Calculated properties

Calculations on Sr2Zn3Al (P-6m2) with WC (remark: doubtful: it includes the strain energy of another functional's geometry) yield an E_form of -0.19 eV per atom.
With GAM, we obtain for Sc2FeGa4Ge2 (I4/mmm) an E_form of -0.33 eV per atom.
Calculations on NbMnCoPt (#47) with RPA@PBEsol (remark: doubtful: it includes the strain energy of another functional's geometry) yield an E_form of -0.32 eV per atom.
Calculations on CrCo₇ (#123) with PET-OMat-S (machine-learned potential) yield an E_form of 0.05 eV per atom.
With r2SCAN+D3(BJ), we obtain for platinum ditelluride (#186) an E_form of -0.42 eV per atom. Experimentally, PtTe2 (P-3m1) has a formation enthalpy of -14 kcal/mol (298 K).
Calculations on CuIn₂Bi (#160) with HSE06 hybrid DFT (remark: doubtful: it includes the strain energy of another functional's geometry) yield an E_form of 0.07 eV per atom.
Calculations on PbHg3Te4 (Amm2) with PET-OMat-S (machine-learned potential) yield an E_form of -0.15 eV per atom.
Calculations on Ba₃Ti₂O₇ (#44) with r2SCAN-L (remark: doubtful: it includes the strain energy of another functional's geometry) yield an E_form of -3.27 eV per atom.
Calculations on copper germanium telluride (#44) with PET-OMAD-S (machine-learned potential) yield an E_form of -0.04 eV per atom. Experimentally, Cu2GeTe3 (phase not stated) has a formation enthalpy of -92 kJ/mol (298 K, EMF).
Calculations on Pt₂Ni₃Ge₄ (#156) with HSE06 hybrid DFT yield an E_form of -0.38 eV per atom.
Calculations on BaSrFe2O6 (P4/mmm) with OFR2 (remark: doubtful: it includes the strain energy of another functional's geometry) yield an E_form of -2.11 eV per atom.
With MACE-MPA-0 (machine-learned potential), we obtain for Mo₂NiCo (#123) an E_form of 0.04 eV per atom.